Calculated properties

| Crystal | System | Theory | Remark | Result |
|---|---|---|---|---|
| low-density a-InGaZnO₄ model with ρ = 5.53 g·cm⁻³ | O atom (bonded to 2 Ga and 2 Zn at 1.84 to 2.47 Å), non-defective cell, melt-quench realization 3 | HSE06 on r2SCAN geometries | such values missed their lab check; a learned potential made the glass | C_Q(¹⁷O) -4.33 MHz |
| a-InGaZnO (In:Ga:Zn = 2:1:2) | O atom (bonded to 2 In and 1 Zn at 1.88 to 2.17 Å), non-defective cell, melt-quench realization 1 | HSE06 on r2SCAN geometries | such values missed their lab check; a learned potential made the glass | C_Q(¹⁷O) 2.84 MHz |
| a-InGaZnO (In:Ga:Zn = 4:2:3) | O atom (neighbours Ga at 1.89 Å (which has 4 O), Zn at 1.97 Å (4 O), In at 2.13 Å (5 O), In at 2.21 Å (5 O); 2.91 Å from the defect) at an O vacancy (charge +2; the missing O was bonded to 1 In, 1 Ga and 2 Zn; nearest metals Zn at 2.1 Å, In at 2.5 Å, Ga at 2.6 Å, Zn at 2.7 Å and Zn at 3.5 Å) | LAK on r2SCAN geometries | such values missed their lab check; a learned potential made the glass; includes a lasting rearrangement of the glass | C_Q(¹⁷O) 1.27 MHz; ηQ 0.71 |
| amorphous In-Ga-Zn oxide (In:Ga:Zn = 3:1:1) | O atom (bonded to 2 In and 1 Ga; 2.81 Å from the defect) at an O vacancy (charge 0; the missing O was bonded to 3 In and 1 Ga; nearest metals In at 1.7 Å, Ga at 1.7 Å, In at 2.6 Å, In at 2.8 Å and In at 3.5 Å) | LAK on r2SCAN geometries | such values missed their lab check; a learned potential made the glass; the sign means little, as η is near 1 | C_Q(¹⁷O) 4.24 MHz |
| amorphous GaZnO_x (Ga/Zn = 1/1) | O atom (bonded to 2 Ga and 1 Zn at 1.82 to 1.96 Å), non-defective cell, melt-quench realization 2 | r2SCAN with semicore states | such values missed their lab check; a learned potential made the glass | C_Q(¹⁷O) 5.02 MHz |
| a-InGaZnO (In:Ga:Zn = 10:1:1) | O atom (bonded to 3 In; to 3 In and 1 Ga without the defect; 2.30 Å from the defect) at interstitial H (charge -1; as a hydroxyl; nearest metals In at 2.6 Å, Ga at 2.7 Å, In at 2.7 Å, In at 2.7 Å and In at 2.8 Å) | DFT (r2SCAN) | such values missed their lab check; a learned potential made the glass; it may ionize in a larger cell; metals trap two of the electrons, and in HSE06 such forms are almost never as stable as charge +1 | C_Q(¹⁷O) 4.39 MHz; ηQ 0.46 |
| a-InGaZnO (In:Ga:Zn = 1:4:1) | O atom (bonded to 3 Ga and 1 Zn; 3.84 Å from the defect) at an O vacancy (charge +2; the missing O was bonded to 1 In and 2 Ga; nearest metals Ga at 2.1 Å, Ga at 2.3 Å, Ga at 2.5 Å, In at 2.9 Å and Ga at 2.9 Å) | LAK on r2SCAN geometries | such values missed their lab check; a learned potential made the glass | C_Q(¹⁷O) 2.86 MHz |
| amorphous In-Ga-Zn oxide (In:Ga:Zn = 2:3:1) | O atom (bonded to 1 In, 2 Ga and 1 Zn at 1.83 to 2.37 Å), defect-free, quenched sample 1 | LAK on r2SCAN geometries | such values missed their lab check; a learned potential made the glass | C_Q(¹⁷O) 3.88 MHz |
| a-InGaZnO (In:Ga:Zn = 1:1:4) | O atom (bonded to 2 Ga and 1 Zn at 1.82 to 1.92 Å), non-defective cell, melt-quench realization 2 | LAK on r2SCAN geometries | such values missed their lab check; a learned potential made the glass | C_Q(¹⁷O) 4.39 MHz |
| am-In₂O₃ | O atom (bonded to 3 In; 3.52 Å from the defect) at an O vacancy (charge 0; the missing O was bonded to 4 In; nearest metals In at 1.6 Å, In at 1.8 Å, In at 2.4 Å, In at 2.5 Å and In at 3.7 Å) | DFT (r2SCAN) | such values missed their lab check; a learned potential made the glass | C_Q(¹⁷O) 4.22 MHz; ηQ 0.55 |
| amorphous InGaO_x (In/Ga = 1/2) | O atom (bonded to 1 In and 2 Ga; 2.75 Å from the defect) at an O vacancy (charge 0; the missing O was bonded to 2 In and 2 Ga; nearest metals Ga at 1.5 Å, In at 1.9 Å, In at 2.3 Å, Ga at 2.5 Å and Ga at 3.4 Å) | HSE06 on r2SCAN geometries | such values missed their lab check; a learned potential made the glass | C_Q(¹⁷O) 5.86 MHz |
| a-InGaZnO (In:Ga:Zn = 1:2:1) | O atom (bonded to 2 Ga and 1 Zn at 1.85 to 1.95 Å), non-defective cell, melt-quench realization 3 | HSE06 on r2SCAN geometries | such values missed their lab check; a learned potential made the glass | C_Q(¹⁷O) 5.24 MHz |
| a-InGaZnO (In:Ga:Zn = 2:2:1) | O atom (bonded to 2 Ga and 1 Zn at 1.84 to 2.02 Å), non-defective cell, melt-quench realization 5 | DFT (r2SCAN) | such values missed their lab check; a learned potential made the glass | C_Q(¹⁷O) 5.61 MHz; ηQ 0.37 |
| amorphous InZnO_x (In/Zn = 1/3) | O atom (bonded to 1 In and 3 Zn; 3.42 Å from the defect) at interstitial H (charge -1; as a hydroxyl; nearest metals Zn at 2.0 Å, Zn at 2.2 Å, Zn at 2.6 Å, In at 2.6 Å and Zn at 2.7 Å) | LAK on r2SCAN geometries | such values missed their lab check; a learned potential made the glass; it may ionize in a larger cell; metals trap two of the electrons, and in HSE06 such forms are almost never as stable as charge +1 | C_Q(¹⁷O) 3.23 MHz |
| amorphous In-Ga oxide (In:Ga = 1:1) | O atom (bonded to 2 In and 1 Ga at 1.83 to 2.17 Å), defect-free, quenched sample 3 | LAK on r2SCAN geometries | such values missed their lab check; a learned potential made the glass | C_Q(¹⁷O) 4.50 MHz |
| a-InGaZnO (In:Ga:Zn = 3:1:2) | O atom (of a hydroxyl; neighbours In at 2.13 Å (which has 5 O), In at 2.16 Å (6 O); H at 0.973 Å; 0.97 Å from the defect) at interstitial H (charge +1; as a hydroxyl; nearest metals In at 2.6 Å, In at 2.7 Å, Ga at 2.9 Å, In at 3.0 Å and Ga at 3.1 Å) | LAK on r2SCAN geometries | such values missed their lab check; a learned potential made the glass | C_Q(¹⁷O) -6.52 MHz; ηQ 0.47 |
| am-Ga₂O₃ | O atom (bonded to 3 Ga; 3.35 Å from the defect) at an O vacancy (charge 0; the missing O was bonded to 3 Ga; nearest metals Ga at 1.7 Å, Ga at 1.9 Å, Ga at 3.1 Å, Ga at 3.2 Å and Ga at 3.7 Å) | DFT (r2SCAN) | such values missed their lab check; a learned potential made the glass; includes a lasting rearrangement of the glass | C_Q(¹⁷O) 6.57 MHz; ηQ 0.11 |
| amorphous InZnO_x (In/Zn = 1/1) | O atom (bonded to 3 In and 1 Zn; 3.89 Å from the defect) at interstitial H (charge -1; as H on metal; nearest metals In at 1.8 Å, Zn at 1.9 Å, In at 2.5 Å, In at 2.8 Å and Zn at 2.8 Å) | LAK on r2SCAN geometries | such values missed their lab check; a learned potential made the glass; usually not the lowest form at this charge | C_Q(¹⁷O) -1.68 MHz |
| amorphous GaZnO_x (Ga/Zn = 1/2) | O atom (bonded to 1 Ga and 3 Zn; 2.86 Å from the defect) at an O vacancy (charge 0; the missing O was bonded to 1 Ga and 2 Zn; nearest metals Ga at 1.5 Å, Zn at 1.6 Å, Zn at 2.0 Å, Ga at 3.1 Å and Zn at 3.6 Å) | LAK on r2SCAN geometries | such values missed their lab check; a learned potential made the glass | C_Q(¹⁷O) -2.08 MHz |
| a-InGaZnO (In:Ga:Zn = 2:1:3) | O atom (bonded to 2 In and 1 Zn; 3.09 Å from the defect) at an O vacancy (charge +2; the missing O was bonded to 2 In and 1 Zn; nearest metals Zn at 2.1 Å, In at 2.2 Å, In at 2.3 Å, In at 3.3 Å and Zn at 3.5 Å) | DFT (r2SCAN) | such values missed their lab check; a learned potential made the glass | C_Q(¹⁷O) 5.39 MHz; ηQ 0.44 |
| amorphous InGaO_x (In/Ga = 1/5) | O atom (bonded to 1 In and 2 Ga at 1.83 to 2.18 Å), non-defective cell, melt-quench realization 2 | r2SCAN with semicore states | such values missed their lab check; a learned potential made the glass | C_Q(¹⁷O) 6.14 MHz |
| a-InGaZnO (In:Ga:Zn = 5:1:3) | O atom (bonded to 1 Ga and 2 Zn; 2.65 Å from the defect) at an O vacancy holding one H (charge -1; as H on metal; the missing O was bonded to 1 Ga and 2 Zn; nearest metals Zn at 2.0 Å, Zn at 2.0 Å, Ga at 2.1 Å, In at 2.6 Å and Ga at 3.3 Å) | DFT (r2SCAN) | such values missed their lab check; a learned potential made the glass; metals trap two of the electrons, and in HSE06 such forms are almost never as stable as charge +1 | C_Q(¹⁷O) 4.40 MHz; ηQ 0.48 |
| a-InGaZnO (In:Ga:Zn = 1:3:2) | O atom (bonded to 2 In, 1 Ga and 1 Zn; 2.96 Å from the defect) at interstitial H (charge -1; as H on metal; nearest metals Zn at 1.7 Å, Zn at 1.7 Å, Zn at 2.4 Å, Zn at 3.1 Å and In at 3.1 Å) | DFT (r2SCAN) | such values missed their lab check; a learned potential made the glass; usually not the lowest form at this charge | C_Q(¹⁷O) -2.15 MHz; ηQ 0.75 |
| a-InGaZnO (In:Ga:Zn = 4:1:1) | O atom (bonded to 2 In and 1 Zn; 3.72 Å from the defect) at an O vacancy holding two H (charge +2; as one H on metal and a hydroxyl; the missing O was bonded to 3 In and 1 Zn; nearest metals Zn at 1.9 Å, In at 2.1 Å, In at 2.2 Å, In at 2.4 Å and In at 3.6 Å) | DFT (r2SCAN) | such values missed their lab check; a learned potential made the glass | C_Q(¹⁷O) 4.40 MHz; ηQ 0.27 |
| a-InGaZnO (In:Ga:Zn = 2:1:1) | O atom (bonded to 1 In, 1 Ga and 1 Zn; 2.80 Å from the defect) at an O vacancy (charge +2; the missing O was bonded to 4 In; nearest metals In at 2.1 Å, In at 2.5 Å, In at 2.6 Å, In at 2.7 Å and Zn at 3.6 Å) | LAK on r2SCAN geometries | such values missed their lab check; a learned potential made the glass | C_Q(¹⁷O) 3.35 MHz |